Calculated properties

Compound  Space group  Functional  Remark  Result
CuAgAsO3  No. 7  HSE12s+SOC  -  calculated min. direct gap 2.361 eV
Pb8Te3SeH8  No. 12  PET-OMat-S (machine-learned potential)  without LO-TO splitting  highest Γ-point phonon frequency 846 cm^-1